Simulation summary

compound  symmetry  system  theory  remark  result
reactant complex (RC) for the ligand-exchange reaction Al(CH<sub>3</sub>)<sub>2</sub>Cl + BH<sub>3</sub> → AlH(CH<sub>3</sub>)<sub>2</sub> + BH<sub>2</sub>Cl in the gas phase  -  singlet  ωB97M-V//ωB97X-D3(BJ)  not checked against measurements  enthalpy at 298 K relative to the separated reactants -118.8 kJ/mol
elementary step NH<sub>3</sub>* + Cl* → NH<sub>2</sub>* + HCl* on Al/Co-terminated CoAl(110)  -  -  harmonic transition-state theory on optB88-vdW//rev-vdW-DF2  the same calculation in rev-vdW-DF2 missed its lab check on barriers  log10 of the forward rate constant in s⁻¹ (200 °C, per site at unit coverages) -3.9; log10 of the forward rate constant in s⁻¹ (300 °C, per site at unit coverages) -1.0; log10 of the forward rate constant in s⁻¹ (400 °C, per site at unit coverages) 1.0; log10 of the backward rate constant in s⁻¹ (300 °C, per site at unit coverages) 10.2
isolated neutral As–In atom pair  -  lowest electronic state found, classical scattering by the repulsive part of the potential, In striking As at rest, by laboratory energy  scalar-relativistic r²SCAN  not checked against measurements  nuclear stopping cross section (at 253 eV) 549 eV Å²; nuclear stopping cross section (at 760 eV) 1070 eV Å²; nuclear stopping cross section (at 2533 eV) 2000 eV Å²; nuclear stopping cross section (at 7598 eV) 3130 eV Å²
a-InGaZnO<sub>4</sub> model prepared by cooling at 270 K/ps  -  O atom (bonded to 2 In, 1 Ga and 1 Zn; 3.44 Å from the defect) at interstitial H (charge -1; as a hydroxyl; nearest metals Zn at 2.3 Å, In at 2.5 Å, In at 2.6 Å, In at 2.7 Å and In at 2.9 Å)  HSE06 on r²SCAN geometries  such values missed their lab check; a learned potential made the glass; metals trap two of the electrons, and in HSE06 such forms are almost never as stable as charge +1  quadrupole coupling C_Q of ¹⁷O 5.24 MHz
gas-phase reaction Hf(OiPr)4 → HfH(OiPr)3 + Me2CO  -  -  transition-state theory on r²SCAN-D4//PBE0-D3(BJ)  not checked against measurements; the saddle lies below the separated products  log10 of the high-pressure rate constant in s⁻¹ (200 °C) -7.2; log10 of the high-pressure rate constant in s⁻¹ (300 °C) -3.7; log10 of the high-pressure rate constant in s⁻¹ (400 °C) -1.2
gaseous Hf(O)H2⁺  -  doublet, rearranged, cation of: dihydridooxohafnium  ωB97X-D3(BJ)  -  harmonic wavenumber (mode 1 of 6 in ascending order) 422 cm-1; harmonic wavenumber (mode 2 of 6 in ascending order) 438 cm-1; harmonic wavenumber (mode 3 of 6 in ascending order) 498 cm-1; harmonic wavenumber (mode 4 of 6 in ascending order) 827 cm-1; harmonic wavenumber (mode 5 of 6 in ascending order) 1877 cm-1; harmonic wavenumber (mode 6 of 6 in ascending order) 3890 cm-1
3C polytype of SiC (F-43m) in which bismuth substitutes for 0.926% of the carbon atoms (4.5×10²⁰ dopants per cm³)  -  periodic array of neutral dopants, at the undoped r2SCAN lattice, no spin-orbit coupling  LAK on r²SCAN geometries  not checked against measurements; the valence band edge is ill-defined  shift on doping of the lowest level into which the valence band edge splits -0.111 eV; spectral weight of the lowest level into which the valence band edge splits 68 %; shift on doping of the second-lowest level into which the valence band edge splits 0.345 eV; spectral weight of the second-lowest level into which the valence band edge splits 28 %
4H-carborundum  -  H-H pair (H<sub>i</sub>–H<sub>i</sub>), net spin 1 μB at charge -1 and 0 μB at charge -2  HISS + one-dimensional multiphonon theory with HSE06 coupling  one charge is never the lowest (negative U); the pair isn't bound at some charges; from an extrapolated curve; other routes probably dominate; such values missed their lab check badly, and real capture can be far faster  direct multiphonon capture cross-section at 300 K (hole capture at charge -2) 5.9e-19 cm²
Ir(CH<sub>2</sub>CHCH<sub>2</sub>)(ad) + O(ad) → Ir(ad) + CH<sub>2</sub>CH(CH<sub>2</sub>)O(ad) on Ir(211)  -  -  r²SCAN+rVV10//rev-vdW-DF2  the same calculation in rev-vdW-DF2 missed its lab check; the saddle is only one stage's, and another may be higher; DFT didn't follow the whole path  activation barrier from the separately adsorbed reactants 2.60 eV
pristine tetragonal SrTiO<sub>3</sub>(001) with TiO<sub>2</sub> termination  -  etch step NF3(g) → F (on 1 Ti) + NF2 (on 1 Ti), where the NF2 is held only through its F, with no bond from its N to the surface (NF3 breaking its N-F bond), 1.21 nm² cell  transition-state theory on HSE06-D3(BJ)//r²SCAN+rVV10  not checked against measurements  log10 of the rate of crossing the barrier in s⁻¹ (from the gas at 1 Torr, per free site, 25 °C) -5.1; log10 of the rate of crossing the barrier in s⁻¹ (from the gas at 1 Torr, per free site, 250 °C) -1.8; log10 of the rate of crossing the barrier in s⁻¹ (from the gas at 1 Torr, per free site, 600 °C) 0.2; log10 of the rate constant of crossing the barrier in s⁻¹ (from the adsorbed state, 25 °C) 0.0; log10 of the rate constant of crossing the barrier in s⁻¹ (from the adsorbed state, 250 °C) 5.8; log10 of the rate constant of crossing the barrier in s⁻¹ (from the adsorbed state, 600 °C) 8.9
beta-Si3N4  P63/m  Sb on Si's site, charge 0, spin 1/2, about Cs symmetry, nucleus: N with 2 Si at 1.70 to 1.71 Å and 1 Sb at 1.99 Å, 1.99 Å from the atom with the most spin  HSE06 hybrid DFT  this charge is never the stable one  principal ¹⁴N hyperfine value (smallest in size) 26.0 MHz; principal ¹⁴N hyperfine value (middle in size) 26.5 MHz; principal ¹⁴N hyperfine value (largest in size) 37.6 MHz; core-polarization part of the isotropic ¹⁴N hyperfine coupling -2.98 MHz
wurtzite GaN  P63mc  Mn on Ga's site, charge +2, spin 1, about C3v symmetry, nucleus: Ga with 4 N at 1.94 to 1.97 Å, 6.08 Å from the atom with the most spin, mean of 6 alike  DD-PBE0 on HSE06 geometries  -  quadrupole coupling eQVzz/h of ⁶⁹Ga 6.74 MHz; net spin on the atom (in its Voronoi cell) 0.000 electrons
alpha-quartz SiO2  P3221  Fe on Si's site, net spin 4 μB at charge 0 and 5 μB at charge -1, in a metastable form at charge -1  HISS  such values missed their lab check  vertical emission energy if radiative (electron capture at charge 0) 4.87 eV; vertical photoionization energy (electron release from charge -1) 7.66 eV; vertical emission energy if radiative (hole capture at charge -1) 1.31 eV; vertical photoionization energy (hole release from charge 0) 4.10 eV
the aqueous cleavage of the Si-O bond of Si(OSiH3)2F-OSiH3 (a cluster model of SiO2) by HF2⁻ with NH4⁺  -  3 further explicit waters, etchant at 1 mol/L, its parts already together, associative path  PBE0-D3(BJ)/SMD//B3LYP-D4  this method missed its lab check  Gibbs energy of the reactant complex relative to the separated reactants (25 °C) 38.3 kJ/mol; Gibbs energy of the first transition state relative to the separated reactants (Si-F forms, 25 °C) 50.4 kJ/mol; Gibbs energy of the intermediate relative to the separated reactants (adduct, 25 °C) 17.2 kJ/mol; Gibbs energy of the second transition state relative to the separated reactants (Si-O breaks and H transfer, 25 °C) 60.4 kJ/mol; Gibbs energy of the product complex relative to the separated reactants (25 °C) 13.2 kJ/mol
In<sub>2</sub>O<sub>3</sub> in the amorphous phase  -  O atom (bonded to 4 In; 3.92 Å from the defect) at interstitial H (charge +1; as a hydroxyl; nearest metals In at 2.4 Å, In at 2.4 Å, In at 2.8 Å, In at 2.9 Å and In at 3.3 Å)  r2SCAN meta-GGA  such values missed their lab check; a learned potential made the glass  quadrupole coupling C_Q of ¹⁷O -2.28 MHz; field-gradient asymmetry η 0.38
the gas-phase ion-pair formation e⁻ + SnFBr3 → SnBr3⁺ + F⁻ + e⁻  -  -  r²SCAN-D4//ωB97X-D3(BJ)  not checked against measurements  thermochemical threshold energy at 0 K 9.51 eV
gaseous pentaethoxotantalum (Ta(OEt)5)  -  C atom (bonded to 2 H, O and C; one of 5 alike), isolated molecule  HSE06 ΔSCF on r²SCAN+rVV10 geometries  its lab check passed, but lacked some of these elements  core-level C 1s binding energy (from the vacuum level, calibrated to one measured line) 291.72 eV; core-level C 1s binding-energy shift (relative to C bonded to 4 H in gaseous CH4) 0.88 eV
3-atom Ti cluster on bare NiSi(010), in the setting Pnma, whose b is the shortest axis  -  lowest form found, including any reaction with the surface  r²SCAN+rVV10  may include a change of the surface itself; it reacts with the surface, and a lower structure may well be missing; the thin slab distorts; the surface is metastable, as it has a lower form  shortest Ti-Ti distance within the cluster 2.76 Å; shortest distance to a surface Ni atom 2.44 Å; net Bader charge on the cluster 3.87 e; net Hirshfeld spin moment on the cluster 1.4 μB; adhesion energy against the free cluster frozen in this shape (positive if bound) 15.27 eV
gas-phase DEA reaction NiCl<sub>2</sub>(AsH<sub>3</sub>) + e⁻ → NiCl(AsH<sub>3</sub>) + Cl⁻  -  -  B2GP-PLYP-D3(BJ)//ωB97X-D3(BJ)  not checked against measurements  thermochemical threshold energy at 0 K -1.13 eV
gas-phase dissociative electron attachment e⁻ + Ta(NtBu)(NEtMe)2 → Ta(NEtMe)2 + NtBu⁻  -  -  r²SCAN-D4//ωB97X-D3(BJ)  not checked against measurements  thermochemical threshold energy at 0 K 5.56 eV
gas-phase oxidative addition Ru(chd)(CO)2 + CH4 → RuH(CH3)(chd)(CO)2  -  chd: 1,3-cyclohexadiene  transition-state theory with Eckart tunneling on r²SCAN-D4//ωB97X-D3(BJ)  the same calculation in ωB97M-V missed its lab check on rates; may be far slower at low pressure  log10 of the rate constant in cm³ molecule⁻¹ s⁻¹ (100 °C, high-pressure limit) -22.3; log10 of the rate constant in cm³ molecule⁻¹ s⁻¹ (200 °C, high-pressure limit) -20.4; log10 of the rate constant in cm³ molecule⁻¹ s⁻¹ (300 °C, high-pressure limit) -19.1; log10 of the rate constant in cm³ molecule⁻¹ s⁻¹ (400 °C, high-pressure limit) -18.1
IrSi (iridium monosilicide)  Pnma  iridium-on-silicon-site plus silicon monovacancy pair  r2SCAN meta-GGA  this method missed its lab check on diffusion in compounds; the perfect crystal would probably distort at 0 K; the crystal distorts easily, so it may depend on the cell; may not be converged with the cell's size  activation energy of diffusion, formation plus migration (along b, stoichiometric crystal at 300 °C) 4.04 eV
Cu<sub>2</sub>O(100) with 5.6 bridging OH/nm² (model of native copper oxide)  -  (cyclopentadienyl)trimethoxohafnium adsorbed, 1.43 nm² cell  rev-vdW-DF2//r²SCAN+rVV10  not checked against measurements  molecular adsorption energy (negative if bound) -0.92 eV
an isolated pair of neutral Nb and Mo atoms  -  lowest electronic state found, classical scattering by the repulsive part of the potential, Mo striking Nb at rest, by laboratory energy  scalar-relativistic r²SCAN  not checked against measurements  nuclear stopping cross section (at 203 eV) 444 eV Å²; nuclear stopping cross section (at 610 eV) 906 eV Å²; nuclear stopping cross section (at 2033 eV) 1750 eV Å²; nuclear stopping cross section (at 6098 eV) 2760 eV Å²